r²SCAN gives Mn2Fe5GaN8 (I-4m2) a ΔH_f of -0.24 eV atom⁻¹.